Ca2Zr3O8 in C2/m by DFT (PBEsol) → bulk modulus 120 GPa
PdPtHf₄ in No. 123 by DFT (PBEsol) → bulk modulus 156 GPa
CdAgNaS₂ in No. 156 by DFT (PBEsol) → bulk modulus 38 GPa
InCuNi in No. 74 by SevenNet-0 (machine-learned potential) → bulk modulus 108 GPa
BeCsP in No. 129 by PET-OMat-S+D3(BJ) (machine-learned potential) → bulk modulus 24 GPa
ordered SrSe₀.₂₅S₀.₇₅ in No. 65 by DFT (PBEsol) → bulk modulus 51 GPa
MgSrAsI in No. 166 by PET-OMat-S+D3(BJ) (machine-learned potential) → bulk modulus 26 GPa
NaAg2BiCl6 in R3 by DFT (PBEsol) → bulk modulus 31 GPa
LaGd2Al3Te6 in P1 by r2SCAN meta-GGA → bulk modulus 52 GPa
AlAgGeO₄ in No. 82 by DFT (PBEsol) → bulk modulus 76 GPa
SnHgBa in No. 187 by HSE06 hybrid DFT → bulk modulus 35 GPa
PtPdRu₂O₈ in No. 71 by SevenNet-0 (machine-learned potential) → bulk modulus 235 GPa
Pb₅SnIr₆ in No. 155 by PET-OMAD-S (machine-learned potential) → bulk modulus 140 GPa
Re2FeSn3 in Cmmm by r2SCAN meta-GGA (remark: doubtful) → bulk modulus 141 GPa
Zn₂PbSnSeTe₃ in No. 6 by SevenNet-l3i5 (machine-learned potential) → bulk modulus 34 GPa
Ti4As5 in I4/m by DFT (PBEsol) → bulk modulus 99 GPa
Pt₅Ti in No. 65 by MACE-MPA-0 (machine-learned potential) → bulk modulus 241 GPa
Ag2CuGeS4 in I-4 by SevenNet-l3i5 (machine-learned potential) → bulk modulus 59 GPa
CaLa2InS in P4/mmm by DFT (PBEsol) → bulk modulus 51 GPa
MoNb₂Ti in No. 225 by DFT (PBEsol) → bulk modulus 186 GPa
LaCoBN in P4/nmm by HSE06 hybrid DFT → bulk modulus 174 GPa
In3PAsSb in C222 by DFT (PBEsol) → bulk modulus 53 GPa
Cd4ZnHgSe6 in Cm by DFT (PBEsol) → bulk modulus 53 GPa
TaPt6Si4 in P-6m2 by DFT (PBEsol) → bulk modulus 223 GPa